Calculated properties

According to HSE06, of the electrons alone, at long wavelengths, CaCdO2 (Pmma) has a refractive index anisotropy (Δn) of 0.104 and a refr. index of 1.898.
At the Ziman's formula (on r2SCAN's electron-phonon coupling, with PBEsol's spin-orbit correction) level, ZrReSi (P-62m) (spin-orbit: if heavy) shows a phonon-limited TCR at 300 K (r2SCAN, including any SOC correction) of 0.392 % per K.